DFT results

crystal & symmetry & case & functional & remark & result \\
\hline
amorphous In-Ga oxide (In:Ga = 1:2) & - & O atom (neighbours Ga at 1.91 Å (which has 4 O), Ga at 1.92 Å (4 O), In at 2.26 Å (5 O); 1.64 Å from the defect) at an O vacancy (charge +2; the missing O was bonded to 3 Ga; nearest metals Ga at 1.9 Å, Ga at 2.1 Å, Ga at 2.4 Å, Ga at 3.1 Å and In at 3.3 Å) & LAK ΔSCF on r2SCAN geometries & not checked against measurements; a learned potential made the glass; without the cell's charged background, about 0.2 eV higher per unit of positive charge & O 1s BE shift vs. mean O BE of the defect-free film 0.86 eV \\
α-cristobalite SiO2(101) with 4.9 single silanols per nm² & - & band of the rock of CH3 bonded to C (mixed with the rock of CH2 bonded to C and N; N-C stretch of CH2 bonded to C and N; the highest in wavenumber of 7 such; one mode per cell) at the reacting site after the step O-H* + Hf(NEt2)4 → O-Hf(NEt2)3* + HNEt2, 1.6 nm² cell & r2SCAN+rVV10 & such values missed their lab check in r2SCAN+rVV10; the product may have lower forms & harmonic frequency 1210 cm^-1 \\
short-circuited TiN(111)/Pca2_1-Hf$_{0.5}$Zr$_{0.5}$O$_2$(001)/TiN(111) heterostructure with each electrode terminated by its Ti plane & - & 8 cation planes thick, ordered alloy, rock-salt TiN strained to fit the film, single domain, polarization counted from cubic fluorite, with Ga in place of all the outermost cations and 1/2 O removed for each outermost cation at its top interface, polarized away from the top interface, at the interface that the polarization points away from & r2SCAN+rVV10 & not checked against measurements; an interface reacted; the film became distorted at an interface; the film reconstructed here & density of atomic contacts across the interface between film-side O and electrode-side Ti 18.9 per nm²; shortest O(film)–Ti(electrode) distance 1.95 Å; ⟨d⟩ of O(film)–Ti(electrode) contacts 2.05 Å; density of atomic contacts across the interface between film-side Ga and electrode-side Ti 22.7 per nm²; shortest Ga(film)–Ti(electrode) distance 2.78 Å; ⟨d⟩ of Ga(film)–Ti(electrode) contacts 2.96 Å \\
amorphous ternary oxide containing gallium and zinc in a mole ratio of 1 to 2 & - & Ga atom (bonded to 4 O; to 5 O without the defect; 2.42 Å from the defect) at an O vacancy (charge 0; the missing O was bonded to 3 Ga; nearest metals Ga at 1.4 Å, Ga at 1.7 Å, Ga at 2.4 Å, Zn at 3.4 Å and Zn at 3.7 Å) & DFT (r2SCAN) & such values missed their lab check; a learned potential made the glass; includes a lasting rearrangement of the glass & ⁷¹Ga quadrupolar coupling constant C_Q -21.8 MHz; asymmetry parameter of the nuclear quadrupole interaction 0.76 \\
amorphous Ga2O3 & - & random atom, defect-free & HSE06 ΔSCF on r2SCAN geometries & not checked against measurements; a learned potential made the glass & O 1s XPS binding-energy shift from the element's average in the defect-free film (mean over the 5 sites 4-fold coordinated by Ga) -0.05 eV \\
Ge–Si bond oxidation by peracetic acid (PAA) in water for the Ge(OSiH$_3$)$_3$-SiH$_3$ cluster model of SiGe beneath its native oxide & - & 3 extra explicit H2O, [etchant] = 1 M, multistep oxidation pathway & ωB97M-V/C-PCM//B3LYP-D4 & this method missed its lab check; ωB97M-V's barriers for Ge and SiGe are far above those from measured etch rates & log10 of the Eyring rate constant per bond (s⁻¹) at 25 °C and 1 M etchant 1.9 \\
monoclinic hafnium(IV) oxide & P2$_1$/c & V$_{O}$-Ca$_{Hf}$ pair, O site type: 3 × Hf at mean 2.08 Å, spin polarization 1 μB at q = +1 and 0 μB at q = 0 & hybrid DFT (HSE06) & one charge is never the lowest (negative U); the host also self-traps holes; such energies were too low in their lab check & vertical optical ionization energy, hole to the valence band, initial charge state +1 1.96 eV \\
amorphous In-Zn oxide (In:Zn = 1:1) & - & O atom (bonded to 2 In and 2 Zn; 3.63 Å from the defect) at an O vacancy (charge 0; the missing O was bonded to 1 In and 3 Zn; nearest metals In at 1.5 Å, Zn at 1.9 Å, Zn at 2.2 Å, Zn at 2.9 Å and Zn at 3.3 Å) & LAK on r2SCAN geometries & such values missed their lab check; a learned potential made the glass & ¹⁷O quadrupolar coupling constant C_Q -1.10 MHz \\
3C-carborundum & - & point defect Cl$_{C}$, μ$_{tot}$(q = +3) = 0 μB, μ$_{tot}$(q = +2) = 1 μB & DFT (r2SCAN) & from an extrapolated curve; such barriers missed their lab check, and real ones can be far lower & classical electron-capture energy barrier from the crossing of the configuration-coordinate curves, initial charge +3 0.80 eV \\
a-HfO$_2$/a-In$_2$O$_3$ stack & - & O atom (bonded to 1 O at 1.44 Å, 2 Hf at 2.25 to 2.37 Å and 1 La at 2.47 Å; bonded to the added La; 2.4 Å into the amorphous HfO2 from the interface) at an O vacancy with 2 La in place of 2 Hf beside it (charge +2; 1.5 Å into the amorphous HfO2 from the interface) in a stack & HSE06 ΔSCF & atoms' shifts narrowly missed their lab check; one small model of the interface; includes a wider rearrangement of the stack; includes this model's interface dipole & core-level shift (CLS) of O 1s from its mean binding energy inside the pristine (defect-free) amorphous In$_2$O$_3$ 2.79 eV \\
β-Si$_3$N$_4$ (0001) surface with NH$_2$ and NH densities of 6.0 and 6.0 nm⁻², respectively & - & reaction N-H* + N-SiHCl2* → (N)2SiHCl* + HCl (later ligand exchange; following N-H* + SiHCl3 → N-SiHCl2* + HCl; the grafted Si is bonded to one NH of the surface), lateral cell area of 1.50 nm² & ωB97M-V//r2SCAN+rVV10 & r2SCAN+rVV10 missed its lab check on barriers; a higher saddle may lie on the way; the path ends above the lowest product, and the step's own rise may be far lower; the saddle covers only a later part of the step & overall energy barrier including desorption (largest rise from any state to a later one) 1.86 eV \\
amorphous In-Ga-Zn oxide (In:Ga:Zn = 1:1:2) & - & O atom (bonded to 2 In and 2 Zn at 1.90 to 2.39 Å), defect-free, quenched sample 8 & DFT (r2SCAN) & such values missed their lab check; a learned potential made the glass & ¹⁷O quadrupolar coupling constant C_Q 2.14 MHz; asymmetry parameter of the nuclear quadrupole interaction 0.37 \\
reactant complex (RC) of the protolysis SnCl$_2$(g) + H$_2$O$_2$(g) → Sn(OOH)Cl(g) + HCl(g) & - & spin multiplicity 1 & r2SCAN-D4//ωB97X-D3(BJ) & not checked against measurements & enthalpy relative to the separated reactants at 298 K -71.7 kJ/mol \\
the Si vacancy on Si-terminated C11b MoSi2(112) & - & top atoms shifted to the lowest form found in the cut's own cell & DFT (r2SCAN) & this method missed its lab check on pure metals' adatoms; may depend on the cell's size; this form of the face wouldn't be stable in equilibrium; may not be converged with the cell's size & activation energy for diffusion along [11$\bar{1}$] (formation + migration), stoichiometric crystal at 300 °C 1.94 eV; Q$_⊥$ (E$_f$ + E$_m$) for diffusion perpendicular to [11$\bar{1}$], stoichiometric crystal at 300 °C 1.14 eV \\
step NH$_3$* + Cl* → NH$_2$* + HCl* on the η2-CuAl(001) surface terminated by Al/Cu (setting b < c < a) & - & - & r2SCAN+rVV10//rev-vdW-DF2 & the same calculation in rev-vdW-DF2 missed its lab check; a lower minimum lies just before the saddle & activation barrier with respect to the separately adsorbed reactants 1.95 eV \\
elemental tantalum (Ta) & Im$\bar{3}$m & Hf randomly substituted for Ta, concentration of 3.0 per 100 host sites & DFT (PBEsol) & - & RMS atomic displacement from lattice sites 0.03 Å; greatest principal strain in any simulation cell with respect to the perfect crystal of equal volume, uncertain by ≤2 points 0.4 % \\